Task: estimate the DFT (r2SCAN) result for CLa2P2Ru2 in C2/m, No. 12.
Answer: absorptive part of the interband relative permittivity at 3 eV 13 and absorptive part of the interband relative permittivity at 5 eV 8.8

Q: What does DFT (r2SCAN) give for Pt2Ru in Immm, No. 71?
A: The mean Bader basin volume V_Bader of Ru is 13.2 Å³ and the mean Bader basin volume V_Bader of Pt is 15.5 Å³.

Q: What does hybrid DFT (HSE06) give for CoPd2Rb2S4 in Fmmm, No. 69?
A: The computed bandgap energy is 1.89 eV.

Task: estimate the r²SCAN+rVV10 result for Ag2Cs2PaSe4 in C2/m, No. 12.
Answer: mean Bader basin volume V_Bader of Cs 36.9 Å³, mean Bader basin volume V_Bader of Ag 20.4 Å³, mean Bader basin volume V_Bader of Pa 21.5 Å³ and mean Bader basin volume V_Bader of Se 33.3 Å³

Task: estimate the r²SCAN+rVV10 result for As2Cs5Pd in P63/mmc, No. 194.
Answer: plasma frequency ω_p 0.79 eV, rms band velocity at the Fermi level 1.25 ×10⁵ m/s, λ × ρ_0 111 ×10⁻¹⁶ Ω m², minimum plasma frequency 0.59 eV, maximum plasma energy ħω_p 1.09 eV and ρ × λ (best axis) 64.1 ×10⁻¹⁶ Ω m²

Q: What does DFT (r2SCAN) give for Hg3TeO6 in Ia-3?
A: The computed E_g^dir is 1.62 eV and the computed band-gap energy (incl. SOC) is 1.61 eV.

Q: What does DFT (r2SCAN) give for CaLaS2 in P4/mmm, No. 123?
A: The principal EFG component V_zz at the Ca site is 0.18 ×10²¹ V/m², the EFG asymmetry parameter η at the Ca site is 0.00, the modulus of the calcium nuclear quadrupole coupling e²Qq/h is 0.177 MHz, the highest Ca NQR frequency is 0.038 MHz, the principal EFG component V_zz at the La site is 1.30 ×10²¹ V/m² and the EFG asymmetry parameter η at the La site is 0.00.

Task: estimate the DFT (r2SCAN) result for CoNi4Ti5 in P4/mmm, No. 123.
Answer: volume magnetization μ_0M 0.097 T and spin polarization at the Fermi level -15 %

Q: What does r²SCAN+rVV10 give for BiFMgSr in P4/nmm, No. 129?
A: The cell volume per atom is 24.0 Å^3/atom.

Task: estimate the DFT (r2SCAN) result for GaNbZn2 in P4/mmm, No. 123.
Answer: D(E_F) 0.20 per eV per atom

Task: estimate the DFT (r2SCAN) result for CrIrNi2 in P4/mmm, No. 123.
Answer: absorption cross section per particle volume (C_abs/V) for a small sphere immersed in water, 400 to 700 nm 7.8 μm²/μm³ and absorption cross section per particle volume (C_abs/V) for a small sphere immersed in water, 700 to 1350 nm 3.4 μm²/μm³

Q: What does r²SCAN+rVV10 give for simple cubic elemental bismuth?
A: The first-neighbor distance r(Bi–Bi) is 3.23 Å.

Task: estimate the DFT (r2SCAN) result for Pd2PtRh in P4/mmm, No. 123.
Answer: absorptive part of the interband relative permittivity at 3 eV 12 and absorptive part of the interband relative permittivity at 5 eV 4.5

Q: What does r²SCAN+rVV10 give for LaSe4Y3 in Pm-3m, No. 221 (remark: metallic, and in good metals electrons carry most of the heat)?
A: The Pugh's ratio B/G is 2.37, the longitudinal elastic wave velocity (v_l) is 4.65 km s⁻¹, the v_t is 2.42 km s⁻¹, the mean sound speed is 2.71 km s⁻¹, the Debye temperature (Θ_D) is 276 K and the κ_ph,min is 0.62 W m⁻¹ K⁻¹.

Q: What does DFT (r2SCAN) give for In2MgRh in Cmcm, No. 63?
A: The real part of the relative permittivity at 633 nm is -3.9 and the dielectric loss factor ε″ at 633 nm wavelength is 14.

Q: What does DFT (r2SCAN) give for CuMgO8Se2 in P21/c, No. 14?
A: The bulk elastic modulus is 59 GPa.

Task: estimate the DFT (r2SCAN) result for AgBa2IrO6 in Fm-3m, No. 225.
Answer: magnitude of m_s(Ag) with SOC 0.36 μ_B, magnitude of m_s(Ir) with SOC 0.98 μ_B, magnitude of m_s(O) with SOC 0.22 μ_B and total spin moment (SOC included) 3.27 μB per formula unit

Task: estimate the DFT (r2SCAN) result for Au9Cu2Pd in P4/mmm, No. 123.
Answer: cell volume per atom 16.4 Å^3/atom

Q: What does r²SCAN+rVV10 give for RhSe4 in P21/c, No. 14?
A: The stiffness matrix element C46 is -0.9 GPa.

Q: What does DFT (r2SCAN) give for Li6Hf2ZrN6 in P-31m?
A: The computed E_g^dir is 2.82 eV and the computed band-gap energy (incl. SOC) is 2.17 eV.

Task: estimate the r²SCAN+rVV10 result for MoS4Se2V2 in P3m1, No. 156.
Answer: principal EFG component V_zz at the Mo site -5.86 ×10²¹ V/m², EFG asymmetry parameter η at the Mo site 0.00, modulus of the molybdenum nuclear quadrupole coupling e²Qq/h 3.12 MHz and highest Mo NQR frequency 0.935 MHz

Task: estimate the DFT (r2SCAN) result for Co3Cu2Ho in P6/mmm, No. 191.
Answer: non-4f contribution to the total magnetic moment 0.00 μB per formula unit

Task: estimate the DFT (r2SCAN) result for F2IKPb in Cmcm, No. 63.
Answer: principal EFG component V_zz at the I site -1.46 ×10²¹ V/m², EFG asymmetry parameter η at the I site 0.41, modulus of the iodine nuclear quadrupole coupling e²Qq/h 24.3 MHz, highest I NQR frequency 7.08 MHz, principal EFG component V_zz at the F site 4.54 ×10²¹ V/m² and EFG asymmetry parameter η at the F site 0.67

Task: estimate the DFT (r2SCAN) result for AuSi3Sr in I4mm, No. 107.
Answer: bare Drude plasma energy 5.13 eV, minimum Drude plasma frequency over polarization directions 2.56 eV, position of the lowest plasmon resonance 15.23 eV, solar absorptance at zero transmittance 44 %, daylight transmission at 10 nm thickness 20 % and width of the hyperbolic region 0.07 eV

Task: estimate the r²SCAN+rVV10 result for BiGaSbSr2 in Pmmn, No. 59.
Answer: nearest-neighbour Ga–Sb distance 2.63 Å, nearest-neighbour Ga–Bi distance 2.79 Å and nearest-neighbour Sr–Sb distance 3.38 Å

Q: What does DFT (r2SCAN) give for In2Sn2Y in Cmcm, No. 63?
A: The absorption cross section per particle volume (C_abs/V) for a small sphere immersed in water, 400 to 700 nm is 11 μm²/μm³ and the absorption cross section per particle volume (C_abs/V) for a small sphere immersed in water, 700 to 1350 nm is 2.7 μm²/μm³.

Task: estimate the r²SCAN shifted to the HSE06 gap+SOC result for Bi3O6Sc in P21/c, No. 14.
Answer: refractive index in the long-wavelength limit 2.51, ε_inf 6.28, index of refraction at 589 nm 2.66, long-wavelength birefringence 0.043, Δn at 589 nm 0.043 and Abbe number V_d 12

Task: estimate the DFT (r2SCAN) result for P4ScY3 in Cmmm, No. 65.
Answer: average interband contribution to Im(ε) in the 800–2500 nm range 6.8

Task: estimate the DFT (r2SCAN) result for AsNNiNp in P4/nmm, No. 129.
Answer: modulus of the arsenic nuclear quadrupole coupling e²Qq/h 27.5 MHz, highest As NQR frequency 13.7 MHz, principal EFG component V_zz at the N site 1.20 ×10²¹ V/m², EFG asymmetry parameter η at the N site 0.00, modulus of the nitrogen nuclear quadrupole coupling e²Qq/h 0.593 MHz and highest N NQR frequency 0.445 MHz

Task: estimate the DFT (r2SCAN) result for Hg4Ra in I4/mmm, No. 139.
Answer: number of 5d electrons per mercury atom in filled states 10 and E_F-referenced center of mass of the occupied Hg 5d partial DOS -7.42 eV

Task: estimate the hybrid DFT (HSE06) result for Cu2ZnO4 in I41/a.
Answer: computed bandgap energy 2.02 eV

Q: What does DFT (r2SCAN) give for AlAs3CsH5O12 in Cc, No. 9?
A: The bulk elastic modulus is 41 GPa.